compound; case; method; remark; result
Al(CH3)2ClF* dissociation to Al(CH3)2F* + Cl* on the RuAl(110) surface exposing both Al and Ru; -; r2SCAN+rVV10//rev-vdW-DF2; "this method puts whole depositions too far uphill; an adsorbate has partly split; the slab's lower magnetic state isn't used"; Δ_rE for separately adsorbed species -0.44 eV
clean amorphous Al2O3 surface; ligand transfer O* + SF4 → O-SF3* + F*, which hands F to a top Al atom (originally bonded to 3 O), 1.11 nm² surface cell; ωB97M-V//r2SCAN+rVV10; "not checked against measurements; one patch of a glass that a learned potential made"; ΔE_rxn (separated reactants → product) -2.24 eV
cleavage of hydrogen from surface-bound COH, with CO and H both staying adsorbed, on Ni2Al3(10-11) terminated by aluminum; -; rev-vdW-DF2; not checked against measurements; Δ_rE for separately adsorbed species -0.61 eV
H-covered Ge(111) with one adatom bound to each topmost Ge; etch step (*Ge)GeF3 → *GeF + GeF2(g) (GeF2 leaving), 1.25 nm² surface cell; HSE06-D3(BJ)//r2SCAN+rVV10; r2SCAN+rVV10 missed its lab check on desorption; rxn energy (to sep. products) 1.28 eV
H2 dissociation (H2* → 2 H*) on Ir(111) with 2.5 preadsorbed Cp ligands per nm²; surface cell area 1.61 nm²; RPBE//rev-vdW-DF2; not checked against measurements; Δ_rE for separately adsorbed species -0.59 eV
reaction Ta((CH3)3CN)(HN(CH3)2)(N(CH3)2)(NH)* → Ta((CH3)3CN)(N(CH3)2)(NH)* + HN(CH3)2* on N-terminated ε-TaN(10-11); -; rev-vdW-DF2; this method puts whole depositions too far uphill; Δ_rE for separately adsorbed species -1.12 eV
amorphous SiBCN network in which 8% of the atoms are hydrogen (simulation cell Si28B24N54C8H10); reaction Si-N + HBr → Si-Br + H-N of one molecule with one Si-N bond, at one 1.77 Å bond picked for a low transition state and for a low product, with the attacked Si bonded to 3 N and 1 C, and the leaving N to 1 H, 1 B and 1 Si at angles of 108° and 146° to the bond; PBE0-D3(BJ) on r2SCAN+rVV10 geometries; "the same calculation in r2SCAN+rVV10 missed its lab check on reaction energies; the glass is a bond-switching model; other bonds change too; this glass's gap and easiest reactions may be those of defects; the molecule splits at another bond first"; ΔE_rxn (vs. free molecule + empty glass, negative = favourable) -1.54 eV
Si(111) with every top Si atom bearing a single Cl; etch step Br2(g) → 2 Br (near the surface, with no covalent bond to it), with none of the surface's bonds parted (the first reaction of Br2 near the Si-Si back bond of (*Si)3SiCl), 1.15 nm² surface cell; RPBE//r2SCAN+rVV10; "not checked against measurements; the path was followed in a higher electronic state"; ΔE_rxn (separated reactants → product) 2.22 eV
amorphous GeSe; reaction Ge-Se + HF → Ge-F + H-Se of one molecule with one Ge-Se bond, at one 2.4 Å bond picked for a low product, with the attacked Ge bonded to 4 Se, and the leaving Se to 2 Ge at an angle of 94° to the bond; rev-vdW-DF2 on r2SCAN+rVV10 geometries; "the same calculation in r2SCAN+rVV10 missed its lab check on reaction energies; a learned potential made the glass"; ΔE_rxn (vs. free molecule + empty glass, negative = favourable) -0.11 eV
the reaction AlH(CH3)2* → Al(CH3)2* + H* on Al-terminated γ-TiAl(110) precovered with 4.4 N(CH3)2 per nm²; 1.37 nm² cell; r2SCAN+rVV10//rev-vdW-DF2; "this method puts whole depositions too far uphill; the layer rearranges into a higher form than its reference, and a lower one may exist; an adsorbed state may be short-lived; the slab's lower magnetic state isn't used"; Δ_rE for separately adsorbed species -1.06 eV
step ZnF(ad) + H(ad) → HF(ad) + Zn(ad) on the Pt (111) facet; -; rev-vdW-DF2; this method puts whole depositions too far uphill; Δ_rE for separately adsorbed species 0.67 eV
the reaction HfCpN* + H* → HfN* + CpH* on Hf/N-terminated HfN(100); -; optB88-vdW//rev-vdW-DF2; this method puts whole depositions too far uphill; Δ_rE for separately adsorbed species 1.09 eV
(0001) face of β-Si3N4 bearing 6.0 NH2 and 6.0 NH per 100 Å²; reaction N-H* + ScCp3 → N-Sc(C5H5)2* + CpH (first ligand exchange), 1.50 nm² supercell; rev-vdW-DF2//r2SCAN+rVV10; not checked against measurements; "energy of reaction ΔE_r (reactants and products both separated) 0.12 eV; overall reaction energy at the most favourable site found (isolated reactants → isolated products) 0.04 eV; reaction energy from isolated reactants to adsorbed products (before desorption) -0.22 eV; energy change on desorption of the product molecule (adsorbed → gas) 0.34 eV"
the reaction Al(acac)Cl* → AlCl* + acac* on Al/Cu-terminated η2-CuAl(001) (axes b < c < a); acac: acetylacetonate; r2SCAN+rVV10//rev-vdW-DF2; this method puts whole depositions too far uphill; Δ_rE for separately adsorbed species 1.38 eV
reaction HI* → H* + I* on Rh(111) precovered with 1.9 (MeCp) per nm²; surface cell area 1.57 nm²; r2SCAN+rVV10//rev-vdW-DF2; "not checked against measurements; a bond is so stretched that an adsorbate may be little more than its pieces; includes a transfer of charge that depends on the cell, and is probably overstated; the slab's lower magnetic state isn't used"; Δ_rE for separately adsorbed species -2.19 eV
SiHI2* dissociation to SiI2* and H* on Mo/Si-terminated t-MoSi2(110); -; optB88-vdW//rev-vdW-DF2; not checked against measurements; Δ_rE for separately adsorbed species 0.26 eV
reaction Ti(CH3CH(CH3)O)4* → Ti(CH3CH(CH3)O)3(CH3C(CH3)O)* + H* on Si/Ti-terminated C54-TiSi2(131) (axes a < b < c); -; RPBE//rev-vdW-DF2; this method puts whole depositions too far uphill; Δ_rE for separately adsorbed species 0.86 eV
SiN:H (Si-rich, amorphous, H content 13 at.%, model Si52N56H16); reaction Si-H + HBr → Si-Br + H2 of one molecule with one Si-H bond, for a single site chosen for its low-energy transition state, bond length 1.48 Å, the Si under attack bound to 1 H and 3 N and the departing H to 1 Si; r2SCAN+rVV10; "this method missed its lab check on reaction energies; the glass is a bond-switching model"; reaction energy (relative to the gas-phase molecule and pristine glass, by-product in the gas phase, negative if exothermic) -0.67 eV
bond scission step SiH3N(C(CH3)(NCH(CH3)2))(CH(CH3)2)(a) → SiH2N(C(CH3)(NCH(CH3)2))(CH(CH3)2)(a) + H(a) on the Cu(111) facet; -; rev-vdW-DF2; "not checked against measurements; a lower, chelated state may have been missed"; Δ_rE for separately adsorbed species -0.54 eV
elementary step CH3NH* → CH2NH* + H* on D0₂₃-type ZrAl3(110) with Al termination; -; rev-vdW-DF2; not checked against measurements; Δ_rE for separately adsorbed species 0.93 eV
the reaction HF* → F* + H* on Si-terminated PtSi(011) (axes b < a < c) precovered with 5.7 F per nm²; 1.58 nm² cell; rev-vdW-DF2; "not checked against measurements; the surface itself rearranges; the layer rearranges into a lower form than its reference; an adsorbed state may be short-lived"; Δ_rE for separately adsorbed species -0.41 eV
LiF(100) slab; ligand transfer F* + Htfac → tfac* + HF (tfac = trifluoroacetylacetonate), which hands tfac to a top Li atom (originally bonded to 5 F), 1.18 nm² surface cell; ωB97M-V//r2SCAN+rVV10; "not checked against measurements; the ligand ends on another atom"; reaction energy at infinite separation of both reactants and products 0.81 eV
fluorinated β-Ga2O3 (010) surface with an F coverage of 11.6 nm⁻²; ligand transfer F* + NbCl5 → Cl* + NbFCl4, which hands Cl to a top Ga atom (originally bonded to 3 F and 2 O), 1.37 nm² surface cell; ωB97M-V//r2SCAN+rVV10; "not checked against measurements; the ligand ends on another atom; the surface is metastable, as it has a lower form"; E(separated products) − E(most strongly bound state found) 2.09 eV
Y2O3 (amorphous); reaction Y-O + NH3 → Y-NH2 + H-O of one molecule with one Y-O bond, at one representative 2.44 Å Y–O bond, attacked Y coordinated by 6 O, leaving O by 4 Y at 100°, 106° and 142° to that bond; r2SCAN on r2SCAN+rVV10 geometries; "the same calculation in r2SCAN+rVV10 missed its lab check on reaction energies; a learned potential made the glass; other bonds change too; the search is unsure in glasses with a metal; the attacked bond doesn't fully break; counted from a lower form of the glass"; ΔE_rxn (vs. free molecule + empty glass, negative = favourable) 0.74 eV